Simulation summary

We ran M08-HX on 2H-GeSi (biaxial ε_∥ = -2.4%, (0001) plane) and found that its calculated minimum direct band gap is 3.869 eV.